First-principles data

crystal  space group  case  theory  remark  result
gaseous RuOF2  -  name: difluorooxoruthenium  B2GP-PLYP-D3(BJ)//ωB97X-D3(BJ)  not checked against measurements; a ground state's spin is unsure  adiabatic ionisation potential (AIP) 10.85 eV
CH<sub>3</sub>OH* → CH<sub>3</sub>O* + H* on Mo(110) precovered with 2.7 CH<sub>2</sub>CHCH<sub>2</sub>/nm²  -  A = 1.12 nm²  rev-vdW-DF2  not checked against measurements  energy of reaction with all species adsorbed separately -1.59 eV
gas-phase dissociative electron attachment e⁻ + TiCl(OEt) → TiCl⁻ + OEt  -  -  PBE0-D3(BJ)//ωB97X-D3(BJ)  not checked against measurements; a structure keeps a stray imaginary mode  thermochemical onset at 0 K 3.63 eV
tetragonal rutile tin(IV) oxide  -  N<sub>O</sub>, q = -1, w/o free-carrier scattering, directional avg.  r²SCAN + T-matrix and Boltzmann transport  this method missed its lab check on dopants that give free carriers; the defect's scattering is probably a little low  critical defect density n<sub>c</sub> for a 10% loss of lattice thermal conductivity (LTC) at 300 K 2e+20 per cm³
H loss from cyclo[C(CHCH)CCHCHCH]* to the surface, giving cyclo[C(CCH)CCHCHCH]* + H*, on Rh(211)  -  -  harmonic transition-state theory on optB88-vdW//rev-vdW-DF2  the same calculation in rev-vdW-DF2 missed its lab check on barriers  200 °C forward rate constant, log10(k/s⁻¹) 8.4; 300 °C forward rate constant, log10(k/s⁻¹) 9.2; 400 °C forward rate constant, log10(k/s⁻¹) 9.9; log10 k<sub>b</sub> (s⁻¹ per site, unit coverages) at 300 °C 6.8
an O vacancy near the interface of amorphous SiO2 on amorphous InGaZnO4 (model 2)  -  1.8 Å into the amorphous SiO2 from interface 1, total charge 0, reaction: Si-Si + HF → Si-F + H-Si  DFT (r2SCAN)  one path at one site in one model; may include a change elsewhere in the stack; the reactants have a lower arrangement; not checked against measurements  forward energy barrier 0.99 eV; reaction energy (negative = exothermic) -2.86 eV
GaMe3 adsorbed on amorphous Si3N4 with 4.3 NH2 and 4.3 NH per nm²  -  non-dissociative adsorption, θ = 0.86 nm⁻²  ωB97M-V//r²SCAN+rVV10  not checked against measurements; one small patch, and a learned potential made the glass; the surface is metastable, as it has a lower form  electronic adsorption energy ΔE<sub>ads</sub>, exothermic negative -1.26 eV
TiO<sub>2</sub> in the anatase structure with 1 interstitial Sc accompanying 3 Sc-for-Ti substitution per 16 formula units  -  lowest-energy configuration found, zero stress, space group P1, axes of the ideal anatase cell with a ≤ b  DFT-PBEsol  not checked against measurements; the cell is polar, so this may be a frozen ferroelectric's response; includes local shifts around the defects  ionic polarization P<sub>ion</sub> (nominal charges) 5.8 μC/cm2
lone Au adatom on H/Si(111) with every first-layer Si atom bearing one H  -  -  transition-state theory on HSE06//r²SCAN+rVV10  the same calculation in r2SCAN+rVV10 missed its lab check on barriers; it has partly or wholly broken a bond of the surface; the prefactor is assumed, and may be tenfold off  jump rate per path along the easiest diffusion direction at 25 °C 59 s⁻¹; jump rate per path along the easiest diffusion direction at 100 °C 12000 s⁻¹; jump rate per path along the easiest diffusion direction at 250 °C 5.7e+06 s⁻¹; jump rate per path along the easiest diffusion direction at 400 °C 1.8e+08 s⁻¹
gaseous SiHCl2NHNH2  -  -  ωB97X-D3(BJ)  -  μ<sub>tot</sub> 3.19 D
polar orthorhombic (Pca21) ZrO2 with Sn on 6.25% of the cation sites and uncompensated vacancies on 1.56% of the O sites  -  stress-free, one quasi-random Zr30Sn2O63 cell, uniform polarization reversal with the polar and spacer layers swapping roles  DFT-PBEsol  not checked against measurements  ferroelectric switching barrier 44.0 meV per formula unit; ΔE(reversed − initial), same dopant site occupancy 20.4 meV per formula unit; P<sub>sp</sub> (half the switching charge along c) 50.6 μC/cm2
reaction of MoOF<sub>4</sub> with HCl to form MoOClF<sub>3</sub> and HF in the gas phase  -  -  ωB97M-V//ωB97X-D3(BJ)  -  Eckart κ(T) for the highest transition state at T = 100 °C 1.1; Eckart κ(T) for the highest transition state at T = 200 °C 1.1; Eckart κ(T) for the highest transition state at T = 300 °C 1.1; Eckart κ(T) for the highest transition state at T = 400 °C 1
Ni_5/(2×2)-O/Ru(0001) (θ_O = 0.25 ML, O at hcp sites)  -  most stable configuration found, no reaction with the surface  RPBE  the same calculation in r2SCAN+rVV10 missed its lab check; rests on an intact structure that is metastable against reacting with the surface  cluster binding energy per atom vs. separated adatoms on the surface (positive = bound) 0.42 eV; dissociation energy for loss of one atom as an isolated adatom 0.52 eV; formation energy per atom relative to the bulk metal 0.68 eV; E<sub>b</sub> = (E<sub>slab</sub> + n E<sub>atom</sub> − E<sub>cluster</sub>/slab)/n 3.45 eV; ΔE of fission into supported clusters of size 3 and 2 0.94 eV
wz-Ga<sub>0.75</sub>Sc<sub>0.25</sub>N with O impurities on 12.5% of anion lattice sites, compensated by vacancies on 4.17% of cation lattice sites  -  fully relaxed Ga<sub>34</sub>Sc<sub>12</sub>N<sub>42</sub>O<sub>6</sub> supercell, one special quasi-random structure  r²SCAN+rVV10  this method missed its lab check  high-frequency dielectric constant perpendicular to the c axis 5.36; ε<sub>∞</sub> parallel to c 5.39
isolated neutral Hf–Os atom pair  -  lowest electronic state found, relative to the separated-atom limit  scalar-relativistic ωB97M-V  not checked against measurements  E<sub>int</sub> at R = 1 Å 264.2 eV
amorphous-phase InGaZnO<sub>4</sub>  -  In atom (bonded to 5 O; 3.35 Å from the defect) at interstitial H (charge -1; as a hydroxyl; nearest metals Ga at 2.4 Å, Zn at 2.7 Å, In at 2.7 Å, Ga at 2.9 Å and Ga at 3.0 Å)  LAK on r²SCAN geometries  such values missed their lab check, which had only other elements; a learned potential made the glass; metals trap two of the electrons, and in HSE06 such forms are almost never as stable as charge +1; includes a lasting rearrangement of the glass  quadrupole coupling constant C_Q of ¹¹⁵In 233 MHz
bare Cu(111)  -  surface Cu atom (bonded to 9 Cu, and to I of the adsorbate; level with the adsorbate-free surface's top heavy atom; one of 3 alike) beside adsorbed atomic I, coverage 1.14 per nm²  RPBE ΔSCF on r²SCAN+rVV10 geometries  its lab check passed, but had no case like this  Cu 2p3/2 XPS peak position on a Fermi-referenced binding-energy scale calibrated with one measured line 932.70 eV; Cu 2p3/2 relative binding energy (substrate line set to zero) -0.11 eV
clean (100) surface of TiN  -  reaction Zr(NMe2)4 → C8H23N4Zr* + H* (by C-H scission, on the surface's metal atoms; Zr(NMe2)4 = tetrakis(dimethylamido)zirconium) at a full inhibitor layer of aniline (bound by aniline → C6H6N* + ½ H2; 4.5 per nm²), lateral cell area 1.78 nm², under 10 Pa of gas  transition-state theory on r²SCAN+rVV10  not checked against measurements; a higher saddle may lie on the way; an unconfirmed saddle; assumes that the H is carried off; its electronic state is in doubt; with estimated vibrations  log10 of the net rate per site in s⁻¹ at 150 °C, ignoring competing reactions -34.6; log10 of the net rate per site in s⁻¹ at 250 °C, ignoring competing reactions -29.5; log10 of the net rate per site in s⁻¹ at 350 °C, ignoring competing reactions -25.9
gas-phase DEA reaction e⁻ + ZrS → Zr + S⁻  -  -  r²SCAN-D4//ωB97X-D3(BJ)  not checked against measurements; a ground state's spin is unsure; an atom's spin-orbit lowering may be too small  thermochemical onset at 0 K 3.73 eV
hexagonal La2O3  P-3m1  vacancy of O, charge -1, spin 1/2, on the O site with 6 La at a mean 2.73 Å, about C3v symmetry, nucleus: La with 7 O at 2.31 to 2.75 Å, 3.98 Å from the atom with the most spin, mean of 3 alike  r²SCAN on HSE06 geometries  hardly checked against measurements for such a metal; this charge is never the stable one; the defect's images may have set the spin's place; the orbital term is left out, and may be large; the isotropic part lacks core polarization  isotropic part of the ¹³⁹La hyperfine tensor 12.6 MHz; b(¹³⁹La) (A∥ = a<sub>iso</sub> + 2b) 0.23 MHz
NbF_ads → Nb_ads + F_ads on NbSi<sub>2</sub>(10-12), Si-terminated  -  -  RPBE//rev-vdW-DF2  the saddle has no imaginary mode on a rigid slab; an earlier saddle may be higher; the top lies below the separated reactants or products  E<sub>TS</sub> − E<sub>IS</sub>, with the adsorbed reactant as initial state 0.89 eV
antipolar o-Hf<sub>0.5</sub>Zr<sub>0.5</sub>O<sub>2</sub> (Pbca) with Ge substituted at 6.25% of the cation sites  -  lattice-matched to the polar phase's (111) plane under +2% biaxial strain, own minimum-energy orientation, cation disorder from a single Hf<sub>15</sub>Zr<sub>15</sub>Ge<sub>2</sub>O<sub>64</sub> SQS  r²SCAN+rVV10  -  effective coordination number around O 3.3; average bond length l<sub>av</sub> of O 2.130 Å
an α-In2Se3-type monolayer of Ga2S3  -  at +2% biaxial strain, relaxed from a polar start, fourfold metal below and sixfold above  DFT (LDA)  not checked against measurements  lattice constant 3.626 Å; thickness d (outermost atomic plane to outermost atomic plane) 5.80 Å; height of the middle anion above the metals' mean 0.344 Å; 2D sheet polarization normal to the plane (positive toward the top) -13.00 pC/m; ΔV (vacuum above minus vacuum below) -1.468 V; mean in-plane 2D stress (positive if tensile) 2.85 N/m
gas-phase reaction Al(CH3CH(CH3)O)(CH3)2 + Si(OH)(NH2)3 → Al(OSi(NH2)3)(CH3)2 + CH3CH(CH3)OH  -  second reactant: a molecular model of a silanol on nitride; surface modeled: silicon nitride  ωB97X-D3(BJ)  the new group bends back onto the metal, which a surface may not allow  distance between the newly bonded Al and O atoms in the first product 1.80 Å; Mayer bond index for the Al-O bond formed in the first product 0.84; q_Al (Hirshfeld, product 1) 0.50 e
gaseous AcOMe  -  name: methyl acetate  binary-encounter-Bethe (BEB) theory on Hartree-Fock orbitals with an ωB97M-V threshold  not checked against measurements  Maxwellian EII rate coefficient at kT_e = 2 eV 9.3e-17 m³/s; Maxwellian EII rate coefficient at kT_e = 3 eV 9.6e-16 m³/s; Maxwellian EII rate coefficient at kT_e = 5 eV 8e-15 m³/s; Maxwellian EII rate coefficient at kT_e = 10 eV 5.2e-14 m³/s
ZrCl<sub>3</sub> + SiH<sub>3</sub>Cl abstraction channel of the gas-phase ZrCl<sub>4</sub> + SiH<sub>3</sub> reaction  -  -  PBE0-D3(BJ)//ωB97X-D3(BJ)  the same calculation in ωB97M-V missed its lab check on transition metals' reaction enthalpies  H(products) − H(reactants) at 298 K 26.3 kJ/mol
amorphous HfO<sub>2</sub> surface with an OH density of 6.7 nm⁻²  -  bis(ethylcyclopentadienyl)ruthenium adsorbed on a full inhibitor layer of (dimethylamino)trimethylsilane (bound by SiMe3(NMe2) + H* → SiC3H9* + C2H7N; 2.5 per nm²), supercell area of 1.19 nm²  HSE06-D3(BJ)//r²SCAN+rVV10  not checked against measurements; one patch of a glass that a learned potential made  adsorption energy for molecular (undissociated) adsorption, negative if favorable -1.01 eV
blue gold (AuIn<sub>2</sub>)  -  (001) single crystal, transport along [110], fully diffuse surface scattering (p = 0)  r²SCAN + a Boltzmann size-effect model  not checked against measurements; its bulk resistivity comes from a calculation that missed its lab check  295 K resistivity of a 5 nm-thick film 17.4 μΩ-cm; 295 K resistivity of a 10 nm-thick film 13.0 μΩ-cm; 295 K resistivity of a 20 nm-thick film 10.4 μΩ-cm
freestanding (010)-oriented film of θ-phase Al<sub>2</sub>O<sub>3</sub> (C2/m, 10 cation layers thick)  -  orientation given in the axes of a 11.8 × 2.9 × 5.6 Å cell, both faces clean  r²SCAN+rVV10  not checked against measurements  surface energy σ (mean of both faces) 2.27 J m-2; energy relative to the bulk α (corundum, R-3c) phase 529.7 meV per cation; energy of the crystal that it was cut from relative to the bulk α (corundum, R-3c) phase 76.9 meV per cation; magnitude of the vacuum potential step across the slab 0.00 eV
the 180° domain wall on (100) in polar orthorhombic (Pca21) ZrO2  -  with the tetragonal pattern kept and the polar layers shifted by half a cell, strained across the polar axis by -1.5% along a and 0% along b  r²SCAN+rVV10  not checked against measurements  domain wall energy density 363.9 mJ/m²; ΔP across the domain wall with O confined to its cation tetrahedron 112.0 μC/cm2; excess length normal to the domain wall -4 pm
amorphous SiO<sub>2</sub> surface with an OH density of 4.1 nm⁻²  -  MoO2Br2 adsorbed, lateral cell area 1.45 nm², under 10 Pa of gas  transition-state theory on r²SCAN+rVV10  not checked against measurements; one patch of a glass that a learned potential made; the slab has a lower form  log10(equilibrium coverage) of the molecularly adsorbed species at 250 °C, as a fraction of sites and with reactions neglected -6.1
wurtzite ZnO  P63mc  B migration by the interstitial mechanism, path: the lowest for long-range travel within one plane, charge +3  hybrid DFT (HSE06)  not checked against measurements  ΔP<sub>min</sub>, lowest principal value of the transition-state elastic dipole tensor less the orientational average of the ground-state one (P > 0 for expansion) -4.8 eV; ΔP<sub>2</sub> (ΔP<sub>1</sub> ≤ ΔP<sub>2</sub> ≤ ΔP<sub>3</sub>), principal values of the saddle-point elastic dipole minus the orientation-averaged ground-state dipole, positive = expansive -4.2 eV; largest eigenvalue of ΔP<sub>ij</sub> = P<sub>ij</sub>(saddle) − ⟨P<sub>ij</sub>(ground state)⟩ averaged over orientations (positive for lattice expansion) 2.0 eV